DFT results

surface obtained by adding 3.5 O atoms per nm² to bare W(110), recoil ejection of WO from the surface, outward-normal kick to the whole WO group incl. shared ligands, 10 W-W and 2 O-W bonds to the surface, W 1.15 Å below the highest atom, 0.85 nm² cell, 0 K, single trajectory at 11.77 eV recoil, departing fragment = kicked atoms plus ligands still attached, minus any that broke away by r2SCAN molecular dynamics -> Δz(t = 195.16 fs) of the outgoing fragment 3.52 Å, Δz(t = 267.15 fs) of the outgoing fragment 4.02 Å, Δz(t = 363.15 fs) of the outgoing fragment 4.51 Å
β-Si3N4(10-10), initially bare, with 2 N replaced by 3 O at 3.0 per nm², recoil ejection of SiO from the surface, 13.9 eV recoil along the outward surface normal applied to SiO as a unit, bridging ligands included, 2 Si-N, 1 Si-O and 1 O-Si surface bonds, Si 0.88 Å beneath the topmost atom, 1.32 nm² supercell, T = 0 K, single MD trajectory, fragment taken as the kicked atoms with any ligands carried along, less any that detached by r2SCAN molecular dynamics -> Δz(t = 118.66 fs) of the outgoing fragment 3.54 Å
reconstructed bare monoclinic HfO2(001) with O then replaced by S at 8.5 per nm², recoil ejection of Hf from the surface, kick along the outward normal to the Hf atom, which has 2 Hf-O and 4 Hf-S bonds to the surface and lies 1.38 Å below the highest atom, 1.06 nm² cell at 0 K, one trajectory after a recoil of 14.1 eV, the departing fragment being the kicked atoms with any ligands that hung on them, less any that have broken away by r2SCAN molecular dynamics (remark: may be off, as the trajectory didn't conserve energy well) -> Δz(t = 14.71 fs) of the outgoing fragment 0.56 Å, Δz(t = 27.79 fs) of the outgoing fragment 1.00 Å, Δz(t = 45.26 fs) of the outgoing fragment 1.54 Å, Δz(t = 63.25 fs) of the outgoing fragment 2.05 Å, Δz(t = 81.25 fs) of the outgoing fragment 2.53 Å, Δz(t = 102.25 fs) of the outgoing fragment 3.03 Å
Cu(100), with half a layer of Cl in fourfold hollows (c(2×2)), recoil ejection of Cu from the surface, kick along the outward normal to the Cu atom, which has 8 Cu-Cu and 2 Cu-Cl bonds to the surface and lies 1.66 Å below the highest atom, 1.01 nm² cell at 0 K, one trajectory after a recoil of 6.634 eV, the departing fragment being the kicked atoms with any ligands that hung on them, less any that have broken away by r2SCAN molecular dynamics -> Δz(t = 13.2 fs) of the outgoing fragment 0.58 Å, Δz(t = 24.2 fs) of the outgoing fragment 1.03 Å, Δz(t = 38.9 fs) of the outgoing fragment 1.56 Å, Δz(t = 51.82 fs) of the outgoing fragment 2.01 Å, Δz(t = 68.02 fs) of the outgoing fragment 2.55 Å, Δz(t = 85.64 fs) of the outgoing fragment 3.08 Å
hydroxylated wurtzite ZnO(0001), with 5.6 bridging OH per nm², recoil ejection of Zn from the surface, kick along the outward normal to the Zn atom, which has 4 Zn-O bonds to the surface and lies 2.37 Å below the highest atom, 1.08 nm² cell at 0 K, one trajectory after a recoil of 12.24 eV, the departing fragment being the kicked atoms with any ligands that hung on them, less any that have broken away by r2SCAN molecular dynamics -> Δz(t = 91.23 fs) of the outgoing fragment 3.53 Å, Δz(t = 109.23 fs) of the outgoing fragment 4.04 Å, Δz(t = 127.23 fs) of the outgoing fragment 4.51 Å
initially bare amorphous InGaZnO4, then modified (added HCl: 6.0 per nm²), recoil ejection of GaCl from the surface, kick along the outward normal to the group GaCl as a whole with ligands that it shared with its neighbours, which has 4 Ga-O and 1 Cl-Zn bonds to the surface and whose Ga lies 3.52 Å below the highest atom, 1.16 nm² cell at 0 K, one trajectory after a recoil of 14.28 eV, the departing fragment being the kicked atoms with any ligands that hung on them, less any that have broken away by r2SCAN molecular dynamics (remark: may be off, as the trajectory didn't conserve energy well; a learned potential made the glass) -> Δz(t = 106.3 fs) of the outgoing fragment 3.51 Å, Δz(t = 133.3 fs) of the outgoing fragment 4.02 Å, Δz(t = 167.8 fs) of the outgoing fragment 4.51 Å, Δz(t = 202.3 fs) of the outgoing fragment 5.02 Å, Δz(t = 248.8 fs) of the outgoing fragment 5.51 Å